Relaxed structures from a DFT study of these cases:
- an O vacancy with added H near the interface of monoclinic HfO2(001) on amorphous SiO2
- an O vacancy near the interface of monoclinic HfO2(001) on amorphous SiO2

They can include metastable forms and reference structures, such as a clean host or a free molecule. Learned potentials proposed many of the starting structures, and made any amorphous part.

A periodic cell (HHf50O177Si39, charge -1), relaxed in r2SCAN:
267
Lattice="11.4649 0 0 0.1224 11.5557 0 0 0 26.6217" pbc="T T T"
O 10.488 1.837 0.104
O 0.522 4.085 0.055
O 2.868 8.648 0.089
O 7.928 8.84 0.117
O 3.445 11.325 0.088
O 1.157 6.734 0.2
O 6.147 4.172 0.302
O 2.766 2.301 0.506
O 9.636 5.302 0.532
O 0.576 9.315 0.513
O 7.444 0.258 0.618
Hf 5.669 11.412 0.706
O 5.441 7.024 0.76
Hf 3.532 6.787 0.968
Hf 9.985 9.022 0.988
Hf 0.771 2.239 1.231
Hf 7.751 4.496 1.251
Hf 9.112 0.793 1.41
Hf 4.724 3.2 1.395
Hf 0.123 5.589 1.594
Hf 2.401 10.103 1.555
O 3.604 4.901 1.746
Hf 6.812 7.989 1.691
O 1.184 0.32 1.769
O 8.304 2.692 1.805
O 5.855 9.736 1.895
O 10.621 7.36 2.002
O 5.466 1.447 2.358
O 10.121 10.693 2.394
O 0.906 3.778 2.546
O 7.739 6.17 2.466
O 3.285 8.361 2.562
O 10.805 1.751 2.739
O 8.606 8.673 2.728
O 6.288 4.023 2.825
O 1.679 6.279 2.811
O 3.855 10.972 2.777
O 3.544 2.862 3.232
O 10.32 5.123 3.234
O 8.132 0.564 3.285
O 1.239 9.743 3.266
O 5.881 7.587 3.503
Hf 0.207 0.012 3.661
Hf 7.138 2.302 3.703
Hf 2.614 4.627 3.709
Hf 9.483 6.978 3.729
Hf 4.832 9.36 3.761
Hf 3.97 1.062 4.04
Hf 1.766 7.94 4.135
Hf 8.658 10.307 4.11
Hf 10.852 3.361 4.167
Hf 6.314 5.692 4.192
O 1.932 0.796 4.398
O 8.849 3.044 4.506
O 4.316 5.401 4.471
O 6.648 10.03 4.466
O 11.22 7.559 4.564
O 5.86 1.328 5.032
O 10.543 10.564 5.039
O 1.307 3.646 5.099
O 8.217 5.939 5.121
O 3.641 8.259 5.149
O 11.147 1.48 5.333
O 6.598 3.792 5.389
O 2.057 6.088 5.41
O 8.944 8.398 5.381
O 4.374 10.735 5.358
O 3.588 2.05 5.903
O 1.355 8.979 5.907
O 8.271 11.303 5.927
O 10.492 4.389 5.961
O 5.95 6.592 6.065
Hf 1.587 1.741 6.294
Hf 6.276 10.946 6.328
Hf 8.471 4.065 6.364
Hf 3.918 6.364 6.393
Hf 10.845 8.62 6.355
Hf 9.895 0.429 6.712
Hf 5.311 2.752 6.732
Hf 0.772 5.065 6.801
Hf 7.679 7.368 6.827
Hf 3.104 9.654 6.751
O 2.127 11.449 7.024
O 8.96 2.244 7.131
O 4.362 4.537 7.133
O 6.701 9.129 7.125
O 11.319 6.863 7.242
O 10.864 10.283 7.634
O 6.208 1.044 7.656
O 1.647 3.348 7.707
O 3.988 7.97 7.746
O 8.568 5.654 7.776
O 0.086 1.293 7.942
O 7.012 3.627 7.998
O 2.439 5.905 8.032
O 9.346 8.197 8.038
O 4.775 10.512 7.964
O 8.826 0.093 8.51
O 4.284 2.438 8.539
O 1.961 9.302 8.473
O 11.146 4.7 8.621
O 6.686 7.048 8.724
Hf 7.894 1.869 8.917
Hf 1.076 11.118 8.872
Hf 3.324 4.203 8.989
Hf 10.217 6.514 9.085
Hf 5.632 8.82 9.054
Hf 4.691 0.572 9.297
Hf 0.152 2.888 9.378
Hf 2.464 7.568 9.43
Hf 9.373 9.848 9.362
Hf 7.1 5.212 9.452
O 2.679 0.296 9.625
O 7.365 9.615 9.707
O 9.626 2.434 9.871
O 5.105 4.883 9.852
O 0.52 7.061 9.933
O 11.265 10.111 10.193
O 6.576 0.816 10.257
O 2.011 3.159 10.295
O 4.346 7.627 10.296
O 8.969 5.36 10.41
O 0.443 0.982 10.546
O 7.324 3.281 10.543
O 2.822 5.558 10.643
O 9.699 7.904 10.715
O 4.306 1.642 11.064
O 2.127 8.822 11.08
O 8.98 10.963 11.113
O 11.249 3.854 11.267
H 5.819 8.903 11.32
Hf 2.315 1.187 11.526
O 6.723 6.17 11.53
Hf 9.209 3.617 11.599
Hf 4.715 5.928 11.626
Hf 7.06 10.368 11.642
Hf 0.143 8.248 11.698
Hf 6.123 2.162 11.793
Hf 3.964 9.457 11.775
Hf 10.748 11.519 11.829
Hf 1.556 4.574 12.025
O 3.062 11.117 12.281
Hf 8.448 7.043 12.42
O 5.025 3.86 12.483
O 1.474 6.875 12.572
O 7.861 8.86 12.567
O 11.036 9.826 12.709
O 9.644 1.631 12.81
O 2.541 2.882 12.839
O 7.2 0.644 12.889
O 4.051 7.659 12.924
O 7.611 3.053 13.05
O 0.714 0.658 13.149
O 9.378 4.909 13.114
O 5.43 10.524 13.052
O 10.505 7.056 13.19
O 3.288 5.369 13.281
Si 3.995 3.127 13.528
O 4.783 1.613 13.601
Si 8.245 1.679 13.641
Si 2.75 6.885 13.559
O 0.503 4.768 13.676
Si 10.613 5.566 13.949
Si 5.014 0.061 14.213
O 1.611 9.841 14.268
O 8.083 6.86 14.404
Si 0.828 11.291 14.463
O 2.357 7.424 15.044
O 10.78 11.012 15.045
O 3.874 3.504 15.056
O 3.9 11.074 15.06
O 8.195 1.656 15.271
O 6.117 0.227 15.381
Si 1.633 8.799 15.515
O 10.433 5.383 15.558
O 8.966 9.084 15.576
O 1.492 0.412 15.739
Si 8.232 7.634 15.786
O 11.546 8.623 15.931
Si 10.364 9.752 15.989
Si 6.878 1.366 16.218
Si 2.891 11.129 16.3
O 5.99 2.724 16.429
O 6.768 7.839 16.425
Si 4.601 3.575 16.477
O 2.455 9.597 16.681
O 4.783 5.152 16.771
O 9.028 6.879 17.016
Si 10.264 5.847 17.09
O 3.53 2.976 17.523
O 10.269 10.311 17.492
O 3.417 0.321 17.57
O 0.154 6.577 17.601
O 7.2 0.771 17.69
O 4.566 7.703 17.661
Si 6.077 8.312 17.785
Si 4.205 6.138 17.923
O 6.305 9.9 17.867
O 2.626 5.973 18.123
O 10.031 4.675 18.237
Si 3.083 1.691 18.373
O 1.507 1.712 18.706
Si 7.035 11.075 18.704
Si 1.217 6.365 18.787
Si 10.079 10.574 19.056
O 6.648 7.702 19.193
O 4.981 5.654 19.258
O 8.478 10.674 19.351
O 10.748 0.368 19.452
O 1.372 7.715 19.645
O 3.986 1.729 19.698
Si 10.722 4.38 19.704
O 0.668 5.179 19.744
Si 0.39 1.466 19.857
O 10.766 9.373 19.91
O 5.964 11.383 19.876
O 11.021 2.831 20.012
Si 6.142 6.434 20.058
O 7.388 5.46 20.329
Si 0.747 8.919 20.495
O 1.832 10.135 20.456
Si 4.833 0.787 20.688
O 9.802 4.869 20.949
O 1.192 1.006 21.213
O 5.85 1.719 21.517
O 5.462 6.826 21.488
Si 8.331 5.024 21.568
Si 2.208 11.243 21.594
O 3.815 11.549 21.564
O 5.215 4.197 21.983
O 0.561 8.483 22.049
O 7.748 3.605 22.161
Si 6.246 3.008 22.381
Si 5.026 5.701 22.57
O 8.291 6.203 22.704
O 1.722 10.61 23.029
O 3.534 5.835 23.109
Si 0.746 9.335 23.412
O 6.055 2.484 23.91
O 5.996 5.822 23.859
O 10.77 9.817 23.94
Si 7.382 6.607 24.006
O 10.113 0.7 24.329
O 7.09 8.168 24.267
O 11.231 2.981 24.417
O 1.695 4.686 24.361
O 8.27 10.402 24.497
O 3.525 1.435 24.588
Si 3.205 5.184 24.569
O 1.327 8.404 24.595
O 10.693 5.497 24.758
Si 9.797 10.761 24.803
Si 4.8 2.437 24.909
O 4.13 3.896 24.929
Si 0.32 4.358 25.07
Si 11.084 1.606 25.207
O 8.132 6.026 25.322
Si 7.258 9.417 25.309
O 1.119 1.053 25.653
O 3.438 6.232 25.715
O 5.929 10.207 25.724
Si 9.678 6.219 25.785
Si 2.749 1.092 25.977
O 10.128 7.731 25.999
Si 1.369 8.219 26.197
O 5.21 1.839 26.376
O 9.967 10.763 26.418

A periodic cell (HHf50O177Si39, charge +2, net moment 1 μB), relaxed in r2SCAN:
267
Lattice="11.4649 0 0 0.1224 11.5557 0 0 0 26.6217" pbc="T T T"
O 0.54 4.094 0.046
O 10.507 1.838 0.092
O 2.886 8.659 0.101
O 7.937 8.842 0.114
O 3.473 11.335 0.103
O 1.19 6.752 0.195
O 6.133 4.154 0.27
O 2.786 2.297 0.517
O 9.65 5.289 0.544
O 0.583 9.322 0.492
O 7.451 0.286 0.602
Hf 5.667 11.403 0.684
O 5.417 6.98 0.794
Hf 3.491 6.79 1.018
Hf 9.992 9.012 0.971
Hf 0.783 2.24 1.214
Hf 7.753 4.501 1.219
Hf 9.149 0.787 1.388
Hf 4.699 3.185 1.396
Hf 0.127 5.581 1.579
Hf 2.406 10.109 1.558
Hf 6.812 7.988 1.667
O 1.194 0.321 1.778
O 8.293 2.689 1.769
O 3.596 4.886 1.751
O 5.848 9.731 1.885
O 10.644 7.361 2.004
O 5.464 1.439 2.359
O 7.745 6.164 2.449
O 10.131 10.689 2.397
O 0.91 3.779 2.541
O 3.291 8.36 2.577
O 10.805 1.751 2.729
O 8.604 8.668 2.716
O 6.29 4.023 2.8
O 1.703 6.287 2.796
O 3.852 10.961 2.805
O 3.542 2.852 3.237
O 10.336 5.124 3.233
O 8.14 0.563 3.264
O 1.241 9.739 3.272
O 5.896 7.592 3.495
Hf 0.21 0.007 3.655
Hf 7.136 2.292 3.672
Hf 2.612 4.619 3.702
Hf 9.497 6.977 3.706
Hf 4.843 9.356 3.765
Hf 3.969 1.055 4.041
Hf 1.769 7.941 4.135
Hf 8.666 10.309 4.087
Hf 10.855 3.354 4.151
Hf 6.318 5.69 4.16
O 1.933 0.786 4.417
O 8.847 3.04 4.49
O 4.318 5.399 4.463
O 6.653 10.048 4.459
O 11.229 7.563 4.567
O 5.865 1.328 5.03
O 10.544 10.555 5.047
O 1.303 3.638 5.099
O 8.223 5.93 5.107
O 3.644 8.26 5.164
O 11.142 1.472 5.335
O 6.597 3.797 5.372
O 2.056 6.081 5.41
O 8.949 8.39 5.37
O 4.386 10.728 5.397
O 3.59 2.057 5.905
O 1.365 8.979 5.935
O 8.276 11.312 5.918
O 10.49 4.377 5.96
O 5.955 6.6 6.04
Hf 1.585 1.744 6.287
Hf 8.478 4.051 6.343
Hf 10.846 8.626 6.345
Hf 6.294 10.965 6.312
Hf 3.925 6.366 6.366
Hf 9.902 0.416 6.709
Hf 5.317 2.775 6.691
Hf 0.761 5.069 6.786
Hf 7.711 7.332 6.765
Hf 3.101 9.658 6.763
O 8.954 2.229 7.136
O 4.362 4.555 7.14
O 6.715 9.116 7.093
O 2.144 11.454 7.053
O 11.296 6.862 7.238
O 6.187 1.071 7.649
O 1.644 3.362 7.71
O 10.87 10.278 7.651
O 8.572 5.649 7.763
O 3.997 7.949 7.771
O 0.089 1.293 7.948
O 7.008 3.625 7.992
O 2.425 5.932 8.049
O 9.324 8.199 8.046
O 4.796 10.506 8.043
O 8.789 0.058 8.519
O 4.257 2.469 8.514
O 2 9.305 8.532
O 11.144 4.712 8.626
O 6.656 7.014 8.666
Hf 7.899 1.857 8.905
Hf 5.683 8.762 8.912
Hf 1.074 11.123 8.88
Hf 3.303 4.245 8.977
Hf 10.216 6.514 9.075
Hf 4.665 0.69 9.253
Hf 0.152 2.9 9.373
Hf 7.096 5.184 9.434
Hf 9.367 9.825 9.37
Hf 2.475 7.562 9.464
O 2.711 0.249 9.663
O 7.308 9.567 9.781
O 9.626 2.424 9.866
O 5.087 4.9 9.876
O 0.519 7.106 9.927
O 11.242 10.133 10.197
O 6.537 0.781 10.265
O 2.02 3.197 10.299
O 8.95 5.361 10.398
O 4.443 7.869 10.414
O 0.467 0.993 10.543
O 7.31 3.26 10.531
H 5.142 10.222 10.604
O 2.85 5.638 10.655
O 9.671 7.914 10.734
O 4.304 1.655 11.05
O 2.101 8.809 11.154
O 8.978 10.954 11.15
O 11.245 3.858 11.263
Hf 2.312 1.202 11.535
O 6.707 6.112 11.539
Hf 9.209 3.612 11.595
Hf 4.721 5.854 11.684
Hf 0.092 8.229 11.737
Hf 7.115 10.456 11.662
Hf 6.129 2.166 11.812
Hf 10.77 11.538 11.847
Hf 3.858 9.386 11.928
Hf 1.547 4.585 12.036
O 3.069 11.107 12.272
Hf 8.412 7.003 12.413
O 7.548 8.753 12.415
O 5.009 3.845 12.509
O 1.458 6.852 12.591
O 10.999 9.826 12.706
O 9.655 1.652 12.806
O 2.533 2.881 12.84
O 7.23 0.663 12.893
O 7.613 3.061 13.044
O 4 7.671 13.036
O 5.46 10.508 13.039
O 0.75 0.627 13.125
O 9.353 4.926 13.096
O 10.485 7.055 13.182
O 3.275 5.357 13.3
O 4.764 1.571 13.586
Si 3.982 3.084 13.562
Si 2.701 6.846 13.633
Si 8.268 1.707 13.668
O 0.473 4.769 13.662
Si 10.581 5.567 13.964
Si 5.038 0.028 14.237
O 1.618 9.797 14.254
O 8.088 6.917 14.377
Si 0.868 11.275 14.464
O 10.814 11.043 15.028
O 3.862 3.475 15.074
O 2.282 7.379 15.097
O 3.945 10.972 15.06
O 8.212 1.674 15.284
O 6.152 0.239 15.369
O 8.959 9.142 15.506
O 10.403 5.38 15.556
Si 1.603 8.789 15.551
O 1.569 0.408 15.693
Si 8.243 7.691 15.777
O 11.513 8.656 15.939
Si 10.346 9.801 15.986
Si 6.891 1.379 16.241
Si 2.934 11.107 16.309
O 5.996 2.732 16.409
O 6.781 7.872 16.409
Si 4.605 3.578 16.499
O 2.442 9.594 16.691
O 4.784 5.159 16.752
O 9.074 6.952 16.983
Si 10.276 5.879 17.096
O 3.468 0.329 17.546
O 3.544 2.978 17.544
O 10.219 10.364 17.474
O 0.197 6.573 17.558
O 4.583 7.709 17.644
O 7.197 0.781 17.705
Si 6.087 8.329 17.781
Si 4.227 6.145 17.923
O 6.305 9.918 17.858
O 2.652 5.976 18.129
O 10.018 4.727 18.244
Si 3.095 1.681 18.38
O 1.516 1.666 18.682
Si 7.03 11.08 18.723
Si 1.237 6.373 18.776
Si 10.066 10.59 19.057
O 5.025 5.659 19.242
O 6.671 7.717 19.18
O 8.47 10.678 19.366
O 10.742 0.375 19.454
O 1.38 7.731 19.622
O 3.984 1.718 19.709
Si 10.732 4.397 19.699
O 0.675 5.199 19.733
Si 0.394 1.468 19.841
O 10.768 9.372 19.87
O 5.958 11.379 19.89
O 11.04 2.844 19.965
Si 6.173 6.45 20.051
O 7.423 5.489 20.34
Si 0.745 8.929 20.472
O 1.824 10.149 20.451
Si 4.828 0.779 20.706
O 9.829 4.863 20.965
O 1.191 1.024 21.206
O 5.839 1.71 21.544
O 5.483 6.835 21.483
Si 8.355 5.02 21.571
Si 2.199 11.257 21.587
O 3.807 11.55 21.584
O 5.218 4.203 21.982
O 0.547 8.495 22.031
O 7.756 3.602 22.147
Si 6.255 3.015 22.368
Si 5.04 5.711 22.555
O 8.316 6.174 22.741
O 1.704 10.627 23.027
O 3.552 5.859 23.115
Si 0.752 9.336 23.391
O 6.074 2.526 23.919
O 5.99 5.821 23.868
Si 7.386 6.584 24.013
O 10.784 9.787 23.981
O 10.14 0.691 24.324
O 7.109 8.151 24.274
O 11.268 2.975 24.404
O 1.69 4.731 24.355
O 8.28 10.406 24.493
O 3.558 1.441 24.601
Si 3.207 5.194 24.551
O 1.36 8.404 24.575
O 10.675 5.481 24.757
Si 9.809 10.759 24.792
Si 4.821 2.463 24.902
O 4.112 3.908 24.959
Si 0.323 4.361 25.054
Si 11.108 1.603 25.189
Si 7.277 9.407 25.288
O 8.11 6.013 25.366
O 1.14 1.057 25.67
O 3.413 6.232 25.74
O 5.954 10.207 25.725
Si 9.668 6.199 25.786
Si 2.768 1.095 25.975
O 10.132 7.707 26.014
Si 1.395 8.24 26.169
O 5.235 1.857 26.379
O 9.949 10.774 26.426

A periodic cell (HHf50O177Si39, charge +4, net moment 1 μB), relaxed in r2SCAN:
267
Lattice="11.4649 0 0 0.1224 11.5557 0 0 0 26.6217" pbc="T T T"
O 0.555 4.087 0.024
O 10.523 1.804 0.073
O 1.316 6.732 0.145
O 2.97 8.662 0.125
O 7.958 8.815 0.119
O 3.527 11.345 0.14
O 6.034 4.119 0.176
O 2.799 2.28 0.545
O 0.635 9.265 0.491
O 7.456 0.267 0.61
O 9.651 5.226 0.569
Hf 5.707 11.338 0.699
O 5.416 6.872 0.793
Hf 10.015 8.978 0.958
Hf 3.489 6.799 1.136
Hf 0.774 2.208 1.21
Hf 7.751 4.479 1.179
Hf 9.153 0.749 1.367
Hf 4.614 3.133 1.478
Hf 0.126 5.538 1.59
Hf 6.821 7.937 1.643
Hf 2.429 10.102 1.584
O 8.296 2.701 1.729
O 1.209 0.297 1.781
O 3.583 4.868 1.772
O 5.854 9.68 1.878
O 10.689 7.327 1.999
O 5.435 1.404 2.379
O 7.764 6.11 2.42
O 10.137 10.657 2.399
O 0.916 3.756 2.536
O 3.308 8.323 2.603
O 10.809 1.727 2.716
O 6.275 4.004 2.742
O 8.614 8.623 2.7
O 1.716 6.28 2.782
O 3.867 10.912 2.841
O 10.367 5.105 3.233
O 8.152 0.552 3.256
O 3.525 2.827 3.281
O 1.263 9.72 3.291
O 5.918 7.558 3.48
Hf 7.134 2.268 3.656
Hf 2.592 4.606 3.734
Hf 9.51 6.956 3.704
Hf 0.331 11.54 3.662
Hf 4.869 9.321 3.792
Hf 3.972 1.01 4.076
Hf 8.676 10.283 4.08
Hf 10.852 3.318 4.154
Hf 6.321 5.655 4.153
Hf 1.764 7.925 4.168
O 1.934 0.76 4.423
O 4.316 5.388 4.449
O 8.842 3.028 4.469
O 6.663 10.033 4.453
O 11.232 7.55 4.572
O 5.879 1.31 5.032
O 1.3 3.607 5.107
O 8.228 5.911 5.087
O 10.555 10.524 5.052
O 3.653 8.242 5.179
O 11.138 1.447 5.327
O 6.592 3.779 5.343
O 2.055 6.051 5.406
O 8.948 8.37 5.357
O 4.399 10.701 5.422
O 3.595 2.004 5.939
O 8.287 11.281 5.912
O 10.487 4.347 5.96
O 5.959 6.568 6.032
O 1.376 8.92 5.99
Hf 1.582 1.714 6.297
Hf 8.476 4.034 6.333
Hf 6.311 10.947 6.323
Hf 3.932 6.348 6.365
Hf 10.837 8.607 6.357
Hf 9.902 0.399 6.713
Hf 5.329 2.755 6.689
Hf 0.752 5.041 6.794
Hf 7.71 7.315 6.758
Hf 3.116 9.639 6.795
O 2.11 11.403 7.041
O 8.948 2.21 7.124
O 4.35 4.529 7.121
O 6.699 9.09 7.086
O 11.285 6.831 7.231
O 6.192 1.047 7.651
O 1.649 3.338 7.714
O 8.568 5.631 7.748
O 10.877 10.257 7.669
O 3.999 7.915 7.786
O 0.083 1.282 7.943
O 7.005 3.61 7.976
O 2.42 5.911 8.049
O 9.323 8.188 8.029
O 4.793 10.485 8.066
O 8.802 0.052 8.518
O 4.303 2.474 8.532
O 11.152 4.694 8.637
O 2.056 9.309 8.634
O 6.664 7.002 8.669
Hf 7.902 1.845 8.904
Hf 5.691 8.743 8.925
Hf 1.065 11.113 8.889
Hf 3.307 4.215 8.965
Hf 10.209 6.498 9.07
Hf 4.667 0.682 9.254
Hf 0.146 2.875 9.375
Hf 7.097 5.165 9.425
Hf 9.374 9.81 9.369
Hf 2.467 7.503 9.461
O 2.69 0.335 9.593
O 7.318 9.585 9.75
O 9.623 2.421 9.868
O 5.076 4.906 9.869
O 0.498 7.113 9.922
O 11.263 10.092 10.23
O 6.543 0.776 10.27
O 2.032 3.159 10.297
O 8.952 5.342 10.378
O 4.431 7.864 10.44
O 0.453 0.975 10.54
O 7.302 3.253 10.524
H 5.19 10.186 10.625
O 2.828 5.609 10.656
O 9.624 7.929 10.714
O 4.308 1.604 11.074
O 8.987 10.954 11.14
O 11.262 3.807 11.294
O 2.096 8.66 11.279
Hf 2.309 1.173 11.52
O 6.704 6.077 11.546
Hf 9.209 3.619 11.6
Hf 7.121 10.485 11.638
Hf 4.727 5.826 11.692
Hf 11.466 8.291 11.728
Hf 6.13 2.168 11.817
Hf 10.636 0.013 11.874
Hf 1.584 4.526 11.998
Hf 3.978 9.346 11.986
O 2.997 10.976 12.087
Hf 8.362 7.024 12.431
O 7.445 8.744 12.37
O 4.982 3.829 12.51
O 1.491 7.014 12.576
O 10.946 9.859 12.739
O 9.654 1.658 12.825
O 7.228 0.674 12.898
O 2.524 2.853 12.85
O 7.619 3.074 13.038
O 5.439 10.53 13.038
O 0.785 0.617 13.119
O 9.392 4.945 13.079
O 4.062 7.63 13.091
O 10.446 7.124 13.168
O 3.225 5.363 13.269
O 4.748 1.558 13.607
Si 3.973 3.06 13.583
O 0.552 5.013 13.601
Si 8.263 1.721 13.686
Si 2.73 6.857 13.672
Si 10.578 5.647 13.954
Si 5.048 0.029 14.273
O 1.616 9.805 14.263
O 8.07 6.937 14.378
Si 0.88 11.286 14.481
O 10.825 11.07 15.044
O 3.863 3.519 15.071
O 2.275 7.383 15.116
O 3.944 10.955 15.059
O 8.205 1.693 15.294
O 6.169 0.236 15.385
O 10.421 5.394 15.532
O 8.96 9.163 15.477
Si 1.592 8.801 15.565
O 1.592 0.428 15.691
Si 8.241 7.72 15.782
O 11.5 8.667 15.934
Si 10.339 9.82 15.989
Si 6.89 1.392 16.264
Si 2.941 11.111 16.323
O 5.979 2.733 16.399
O 6.788 7.913 16.421
Si 4.598 3.593 16.512
O 2.433 9.604 16.702
O 4.798 5.166 16.782
O 9.09 6.968 16.959
Si 10.289 5.892 17.084
O 3.486 0.338 17.545
O 3.524 2.983 17.533
O 0.218 6.573 17.531
O 10.199 10.364 17.48
O 4.585 7.726 17.641
O 7.193 0.806 17.727
Si 6.078 8.368 17.789
Si 4.237 6.164 17.943
O 6.273 9.96 17.864
O 2.663 5.98 18.137
O 10.016 4.75 18.233
Si 3.086 1.688 18.379
O 1.507 1.65 18.67
Si 7.017 11.102 18.742
Si 1.242 6.384 18.767
Si 10.05 10.596 19.064
O 6.667 7.773 19.193
O 5.032 5.707 19.275
O 8.454 10.681 19.374
O 10.722 0.384 19.453
O 1.377 7.752 19.596
O 3.972 1.738 19.71
Si 10.729 4.414 19.69
O 0.667 5.222 19.73
Si 0.377 1.477 19.828
O 11.037 2.86 19.941
O 10.754 9.379 19.88
O 5.958 11.412 19.919
Si 6.179 6.51 20.072
O 7.437 5.563 20.369
O 1.808 10.166 20.444
Si 0.739 8.938 20.458
Si 4.803 0.798 20.717
O 9.83 4.87 20.966
O 1.17 1.045 21.202
O 5.497 6.892 21.515
O 3.659 0.011 21.588
O 5.777 1.738 21.59
Si 8.361 5.03 21.574
Si 2.175 11.277 21.575
O 5.187 4.256 21.988
O 0.567 8.485 22.02
O 7.732 3.61 22.106
Si 6.228 3.06 22.353
Si 5.034 5.762 22.563
O 8.324 6.123 22.81
O 1.676 10.652 23.022
O 3.538 5.946 23.129
Si 0.771 9.33 23.372
O 6.076 2.636 23.932
O 5.954 5.834 23.906
O 10.801 9.706 24.016
Si 7.374 6.549 24.052
O 10.188 0.628 24.311
O 1.599 4.801 24.286
O 7.14 8.12 24.299
O 11.315 2.915 24.385
Si 3.115 5.208 24.489
O 8.297 10.392 24.509
O 1.448 8.421 24.552
O 3.634 1.446 24.664
O 10.583 5.389 24.753
Si 9.835 10.71 24.794
Si 4.829 2.554 24.907
O 4.022 3.953 24.933
Si 0.283 4.323 25.03
Si 11.141 1.548 25.176
Si 7.295 9.389 25.29
O 8.054 5.966 25.449
O 1.177 1.028 25.686
O 5.959 10.164 25.734
Si 9.637 6.139 25.807
O 3.252 6.234 25.768
Si 2.796 1.08 25.997
O 10.152 7.625 26.041
Si 1.499 8.265 26.137
O 5.309 2.011 26.404
O 9.986 10.733 26.432
